| Compound | Space group | System | Functional | Remark | Surface energy [J/m²] |
|---|---|---|---|---|---|
| LaAg5Zn7 | C2 | (100) surface, 13.7 Å film | r2SCAN | - | 1.0 |
| (110) L10 NiCo surface | - | 6.9 Å thick film | WC | doubtful: it includes the strain energy of another functional's geometry | 3.0 |
| (11-20) Zn4HgSTe4 surface | No. 160 | 8.5 Å thick film | HISS+SOC | doubtful: it includes the strain energy of another functional's geometry | 0.2 |
| (110) ZnScMg2 surface | No. 99 | 8.9 Å thick film | HSE06 | doubtful: it includes the strain energy of another functional's geometry | 1.0 |